Calculated properties

Formula	Case	Method	Remark	Result
breaking of the Si-N bond by HF2⁻(aq) in SiN_x modeled as the cluster Si(NH2)3-NH2	A-type (associative) path, +1 explicit H2O, 1 M etchant	DLPNO-CCSD(T)/CBS//B3LYP-D4 plus ωB97M-V/SMD solvation	this method missed its lab check; with so few waters the barrier may be far off; ωB97M-V's Si-N barriers are far below those from measured etch rates	maximum Gibbs energy rise from the reactants or any minimum to a later transition state at 25 °C 63.4 kJ/mol; log10 of the pseudo-first-order Eyring rate constant per bond in s⁻¹ at 25 °C and 1 mol/L etchant 1.7
aqueous Sn(OH)-OSnOH + H2O2 reaction (Sn–O cleaved, etchant O–O bond preserved, SnO cluster model)	adduct-free direct alternative to the lowest reaction path identified, at 1 M etchant with 3 more explicit waters	PBE0-D3(BJ)/SMD//B3LYP-D4	this method missed its lab check; the metal has fewer neighbors than in many solids, so may react far more easily than its film; the metal may hold too few waters; ωB97M-V's barriers on metals are below measured ones; forms with a further bridge, which can be much lower, were left out	maximum Gibbs energy rise from the reactants or any minimum to a later transition state at 25 °C 43.7 kJ/mol
water-induced Si–Si bond scission in the SiH2(SiH3)-SiH3 cluster model of silicon in aqueous solution	pure water, 4 explicit water molecules added, direct reaction, no adduct formed	r²SCAN-D4/SMD//B3LYP-D4	this method missed its lab check	maximum Gibbs energy rise from the reactants or any minimum to a later transition state at 25 °C 119.2 kJ/mol; lg(k/s⁻¹) per bond from Eyring theory in pure H2O at 25 °C -8.1
the aqueous cleavage of the Si-Si bond of SiF3-Si(SiH3)(GeH3)2 (a cluster model of SiGe) by F⁻	3 further explicit waters, etchant at 1 mol/L, an alternative to the lowest path found, associative path	ωB97M-V/C-PCM//B3LYP-D4	this method missed its lab check; rough, as a constrained structure stands in for a saddle	maximum Gibbs energy rise from the reactants or any minimum to a later transition state at 25 °C 49.5 kJ/mol
the aqueous cleavage of the Sn-O bond of Sn(OH)3-OSn(OH)3 (a cluster model of SnO2) by H3PO4	2 further explicit waters, etchant at 1 mol/L, a path on which the metal first binds the new group	ωB97M-V/C-PCM//B3LYP-D4	this method missed its lab check; rough, as its top isn't a saddle; the metal has fewer neighbors than in many solids, so may react far more easily than its film; the metal may hold too few waters; ωB97M-V's barriers on metals are below measured ones; forms with a further bridge, which can be much lower, were left out	maximum Gibbs energy rise from the reactants or any minimum to a later transition state at 25 °C 58.7 kJ/mol; log10 of the pseudo-first-order Eyring rate constant per bond in s⁻¹ at 25 °C and 1 mol/L etchant 2.5
Si–N bond cleavage in SiF3-NHBH2 (a cluster model of SiBN) by OH⁻ in aqueous solution	with 3 extra explicit water molecules and 1 M etchant, via an associative route other than the lowest route identified	DLPNO-CCSD(T)/CBS//B3LYP-D4 plus ωB97M-V/SMD solvation	this method missed its lab check; ωB97M-V's Si-N barriers are far below those from measured etch rates	maximum Gibbs energy rise from the reactants or any minimum to a later transition state at 25 °C 100.4 kJ/mol
aqueous acid etch step on an oxidized Zr nitride surface (cluster ZrF3-NHZr(OH)3, Zr-N bond hydrolyzed with H3O⁺)	hydrolysis reaction, 3 additional explicit waters, etchant concentration 1 mol/L	ωB97M-V/C-PCM//B3LYP-D4	this method missed its lab check; the metal has fewer neighbors than in many solids, so may react far more easily than its film; the metal may hold too few waters; ωB97M-V's barriers on metals are below measured ones; forms with a further bridge, which can be much lower, were left out	maximum Gibbs energy rise from the reactants or any minimum to a later transition state at 25 °C 76.3 kJ/mol; log10 of the pseudo-first-order Eyring rate constant per bond in s⁻¹ at 25 °C and 1 mol/L etchant -0.6
the aqueous cleavage of the Ge-H bond of GeH2(SiH3)-H (a cluster model of SiGe) by acid hydrolysis with H3O⁺	3 further explicit waters, etchant at 1 mol/L, direct path with no adduct	LC-ωPBE-D3(BJ)/SMD//B3LYP-D4	this method missed its lab check; ωB97M-V's barriers for Ge and SiGe are far above those from measured etch rates	maximum Gibbs energy rise from the reactants or any minimum to a later transition state at 25 °C 154.2 kJ/mol; log10 of the pseudo-first-order Eyring rate constant per bond in s⁻¹ at 25 °C and 1 mol/L etchant -14.2